Computed values

[r2SCAN] Sr-Au-Zn compound SrAu2Zn in R-3m (remark: without LO-TO splitting): highest zone-center phonon frequency = 164 cm⁻¹
[r2SCAN] Mg-Rh-In compound MgRh2In in Fm-3m, cell parameters taken from MgNi2In: density of states within about 0.2 eV of the Fermi level = 0.285 states/eV per atom, mean Fermi velocity = 7.874 10⁵ m/s, Drude plasma energy (mean over directions) = 5.946 eV, resistivity times mean free path, ρλ (mean over directions) = 11.96 10⁻¹⁶ Ω m²